DFT results

crystal; space group; theory; remark; highest optical phonon frequency at Γ [cm-1]
cubic Sc₆Sn₂N; Fm3̄m; HSE06; without LO-TO splitting; 447